Computed values

Ge₂MoCrTe₆, two-dimensional (2D) nanosheet, ΔL/L0 = +2% along the in-plane direction orthogonal to a shortest lattice vector, other dimensions clamped | DFT-PBE | avg. NN distance rNN: 2.629 Å | z_max − z_min of the atomic positions: 3.444 Å | shortest bond length from Cr to its first coordination sphere: 2.784 Å | largest Cr–ligand distance in the first coordination shell: 2.798 Å
TiWO₅ [I4mm], keeping the SnWO₅ lattice | DFT-PBEsol | avg. NN distance rNN: 1.884 Å | ⟨d⟩ from the Ti site to its 5 NNs: 1.947 Å
ordered Ge₀.₂₅Si₀.₇₅O₂ [P2/m], keeping the ZrSi₃O₈ lattice | DFT-PBE | avg. NN distance rNN: 1.846 Å | ⟨d⟩ from the Ge site to its 6 NNs: 1.946 Å
Cd₂LiGe [F4̄3m], keeping the Mg₂LiGe lattice | DFT-r2SCAN | avg. NN distance rNN: 2.886 Å | ⟨d⟩ from the Cd site to its 8 NNs: 2.886 Å